DFT results

* MnPt3Se8 (space group #166), (0001) surface, outermost layer 4 Se, subsurface MnPt3: r2SCAN+rVV10 energy per unit area to cleave the crystal 21.3 meV/Å², average surface stress (fxx + fyy)/2 (positive in tension) 0.1 N/m
* Ba4O3 (space group #166), (0001) surface, outermost layer Ba, subsurface O: r2SCAN+rVV10 energy per unit area to cleave the crystal 69.3 meV/Å², average surface stress (fxx + fyy)/2 (positive in tension) 0.1 N/m
* AsTeSe4 (space group C2/m), (100) surface, ending in 2 Se over AsTe: r2SCAN+rVV10 energy per unit area to cleave the crystal 23.9 meV/Å², average surface stress (fxx + fyy)/2 (positive in tension) 0.2 N/m
* Sn3O4 (tritin tetroxide) (space group #14), (100) surface, outermost layer Sn, subsurface O, O, Sn and O: r2SCAN+rVV10 energy per unit area to cleave the crystal 26.1 meV/Å², average surface stress (fxx + fyy)/2 (positive in tension) 0.0 N/m
* MoTe2 (molybdenum ditelluride) (space group #187), (0001) surface, outermost layer Te, subsurface Mo: r2SCAN+rVV10 energy per unit area to cleave the crystal 14.6 meV/Å², average surface stress (fxx + fyy)/2 (positive in tension) 0.0 N/m
* TaS3 (space group C2/m), (100) surface, ending in 2 S over 2 S and 2 S: r2SCAN+rVV10 energy per unit area to cleave the crystal 21.0 meV/Å², average surface stress (fxx + fyy)/2 (positive in tension) 0.0 N/m
* αII-vanadium oxyphosphate, (001) surface, outermost layer O, subsurface V: r2SCAN+rVV10 energy per unit area to cleave the crystal 37.5 meV/Å², average surface stress (fxx + fyy)/2 (positive in tension) 0.6 N/m
* InNbO3 (space group #148), (0001) surface, outermost layer In, subsurface 3 O: r2SCAN energy per unit area to cleave the crystal 5.2 meV/Å², average surface stress (fxx + fyy)/2 (positive in tension) 0.0 N/m
* La2Te5 (space group Cmcm), (010) surface, ending in 2 Te over La: r2SCAN+rVV10 energy per unit area to cleave the crystal 21.9 meV/Å², average surface stress (fxx + fyy)/2 (positive in tension) 0.0 N/m
* tetradymite Bi2Te2S, (0001) surface, outermost layer Te, subsurface Bi: r2SCAN+rVV10 energy per unit area to cleave the crystal 18.5 meV/Å², average surface stress (fxx + fyy)/2 (positive in tension) 0.1 N/m
* C2H6O6P2Pu (space group #14), (100) surface, outermost layer H, subsurface 2 H: r2SCAN+rVV10 energy per unit area to cleave the crystal 13.8 meV/Å², average surface stress (fxx + fyy)/2 (positive in tension) 0.0 N/m
* ZrTe3 (zirconium tritelluride) (space group #11), (001) surface, outermost layer 2 Te, subsurface Zr: r2SCAN+rVV10 energy per unit area to cleave the crystal 24.4 meV/Å², average surface stress (fxx + fyy)/2 (positive in tension) -0.5 N/m
* PtSe2 (platinum diselenide) (space group #166), (0001) surface, outermost layer Se, subsurface Pt: r2SCAN+rVV10 energy per unit area to cleave the crystal 21.8 meV/Å², average surface stress (fxx + fyy)/2 (positive in tension) 0.1 N/m
* CuSb2F12 (copper(II) hexafluoroantimonate) (space group #2), (001) surface, outermost layer F, subsurface F and SbF: r2SCAN+rVV10 energy per unit area to cleave the crystal 18.9 meV/Å², average surface stress (fxx + fyy)/2 (positive in tension) 0.0 N/m
* Ag(NH3)Br (space group #11), (001) surface, outermost layer H, subsurface 2 H: r2SCAN+rVV10 energy per unit area to cleave the crystal 21.2 meV/Å², average surface stress (fxx + fyy)/2 (positive in tension) 0.1 N/m
* Bi4As2S3 (space group P-3m1), (0001) surface, ending in S over Bi: r2SCAN+rVV10 energy per unit area to cleave the crystal 18.8 meV/Å², average surface stress (fxx + fyy)/2 (positive in tension) 0.2 N/m